{"compound": "2-atom nickel nucleus on the clean GaAs(110) surface", "system": "most stable isomer identified, with any surface reaction", "method": "rev-vdW-DF2", "remark": "the same calculation in r2SCAN+rVV10 missed its lab check; an atom lies within the surface; it reacts with the surface, and a lower structure may well be missing", "per-atom dissociation energy of the supported cluster into isolated adatoms [eV]": 0.02, "ΔE per atom relative to bulk metal [eV]": 0.95}
{"compound": "a 4-atom Rh cluster on bare cubic TaN(100), distorted", "system": "lowest form found, unreacted with the surface", "method": "DFT (PBEsol)", "remark": "the same calculation in r2SCAN+rVV10 missed its lab check; a soft, vacancy-free slab, unlike the real crystal", "per-atom dissociation energy of the supported cluster into isolated adatoms [eV]": 0.37, "adatom detachment energy (one atom, final state an isolated adatom) [eV]": 0.58, "ΔE per atom relative to bulk metal [eV]": 1.07, "energy released per atom on forming the adsorbed cluster from free gas-phase atoms (positive if exothermic) [eV]": 5.61, "fragmentation energy into adsorbed clusters of 2 and 2 atoms [eV]": 0.69}
{"compound": "Au_6/β-Si3N4(0001) (bare surface)", "system": "minimum-energy configuration found, non-reacted with the surface", "method": "r2SCAN+rVV10", "remark": "this method missed its lab check; the surface is metastable, as it has a lower form", "per-atom dissociation energy of the supported cluster into isolated adatoms [eV]": 0.62, "adatom detachment energy (one atom, final state an isolated adatom) [eV]": 0.63, "ΔE per atom relative to bulk metal [eV]": 0.42, "energy released per atom on forming the adsorbed cluster from free gas-phase atoms (positive if exothermic) [eV]": 3.40, "fragmentation energy into adsorbed clusters of 4 and 2 atoms [eV]": 0.23, "fragmentation energy into adsorbed clusters of 3 and 3 atoms [eV]": -0.05}
{"compound": "a 3-atom Mn cluster on Ru(0001)", "system": "lowest form found, unreacted with the surface", "method": "RPBE", "remark": "the same calculation in r2SCAN+rVV10 missed its lab check", "per-atom dissociation energy of the supported cluster into isolated adatoms [eV]": 0.10, "adatom detachment energy (one atom, final state an isolated adatom) [eV]": 0.25, "energy released per atom on forming the adsorbed cluster from free gas-phase atoms (positive if exothermic) [eV]": 3.16}
{"compound": "2-atom Rh cluster on bare Si0.5Ge0.5(100), with buckled dimers (p(2×2))", "system": "most stable isomer identified, with any surface reaction", "method": "DFT (PBEsol)", "remark": "the same calculation in r2SCAN+rVV10 missed its lab check; an atom lies within the surface; includes the cost of raising sunken adatoms to the surface; it reacts with the surface, and a lower structure may well be missing", "per-atom dissociation energy of the supported cluster into isolated adatoms [eV]": -0.04}
{"compound": "Au_3 cluster on the clean Ti-terminated TiN(111) surface", "system": "minimum-energy configuration found, non-reacted with the surface", "method": "r2SCAN+rVV10", "remark": "this method missed its lab check; the program warned about an electronic state; the slab's magnetism may be an artefact", "per-atom dissociation energy of the supported cluster into isolated adatoms [eV]": 0.09, "adatom detachment energy (one atom, final state an isolated adatom) [eV]": 0.16, "ΔE per atom relative to bulk metal [eV]": -0.81, "energy released per atom on forming the adsorbed cluster from free gas-phase atoms (positive if exothermic) [eV]": 4.63}
{"compound": "a 4-atom Ir cluster on Ag(111)", "system": "lowest form found, unreacted with the surface", "method": "RPBE", "remark": "the same calculation in r2SCAN+rVV10 missed its lab check", "per-atom dissociation energy of the supported cluster into isolated adatoms [eV]": 1.77, "adatom detachment energy (one atom, final state an isolated adatom) [eV]": 2.88, "ΔE per atom relative to bulk metal [eV]": 2.16, "energy released per atom on forming the adsorbed cluster from free gas-phase atoms (positive if exothermic) [eV]": 4.36, "fragmentation energy into adsorbed clusters of 2 and 2 atoms [eV]": 3.01}
{"compound": "2-atom platinum nucleus on the clean AlN(10-10) surface", "system": "minimum-energy configuration found, non-reacted with the surface", "method": "r2SCAN+rVV10", "remark": "this method missed its lab check", "per-atom dissociation energy of the supported cluster into isolated adatoms [eV]": 0.31, "adatom detachment energy (one atom, final state an isolated adatom) [eV]": 0.61, "ΔE per atom relative to bulk metal [eV]": 1.57, "energy released per atom on forming the adsorbed cluster from free gas-phase atoms (positive if exothermic) [eV]": 4.54}